First-principles data

When a (100) slab of α-cadmium sulphate in #31 (16.4 Å film) is calculated with PBE+D3(BJ) (remark: doubtful: it includes the strain energy of another functional's geometry), the surface energy is 0.64 J m⁻².

When La2ScFeO6 in P-6m2 is calculated with GGA-PBE (remark: not the ground state), the heat of formation is -2.86 eV per atom.